First-principles data

crystal	space group	method	minimum Cd–Br interatomic distance [Å]	minimum Rb–Br interatomic distance [Å]	minimum Cs–Br interatomic distance [Å]
Cs₃Rb₃CdBr₈	R-3m	r2SCAN+rVV10	2.83	3.38	3.54